Computed values

hybrid DFT (HSE06) run on ω-Nb, uniaxial [11̄00] strain of +3%, laterally clamped finished: lowest zone-centre optic mode frequency (negative when imaginary) = -155.6 cm⁻¹
hybrid DFT (HSE06) run on tetragonal YCo₂P₂ in I4/mmm finished: lowest zone-centre optic mode frequency (negative when imaginary) = 173.4 cm⁻¹
optB86b-vdW run on 3R-WS₂ finished: lowest zone-centre optic mode frequency (negative when imaginary) = 292.9 cm⁻¹
DFT-PBEsol run on Cs2SrZn2Se3S in Cm finished: lowest zone-centre optic mode frequency (negative when imaginary) = 43.26 cm⁻¹
DFT-PBEsol run on tetragonal HfTiSi in P4/nmm, +2.4% axial strain in the [110] direction finished: lowest zone-centre optic mode frequency (negative when imaginary) = 101.5 cm⁻¹
r2SCAN+D3(BJ) run on hexagonal TeAsCl in P6₃mc, uniaxial [11̄00] strain of +2.4%, laterally clamped finished: lowest zone-centre optic mode frequency (negative when imaginary) = 22.84 cm⁻¹
DFT (r2SCAN) run on monoclinic LaThN₂I in P2₁/m, at 2 gigapascals finished: lowest zone-centre optic mode frequency (negative when imaginary) = 42.75 cm⁻¹
DFT (r2SCAN) run on BeMgSi2P4 in I-4 finished: lowest zone-centre optic mode frequency (negative when imaginary) = 150.6 cm⁻¹, mean phonon thermal conductivity κ_ph at a temperature of 300 K = 36.32 W m-1 K-1, in-plane (⊥ c) lattice thermal conductivity at 300 K = 36.16 W m-1 K-1, c-axis lattice thermal conductivity at 300 K = 36.63 W m-1 K-1, mean κ_lat of the monoisotopic crystal at T = 300 K = 37.36 W m-1 K-1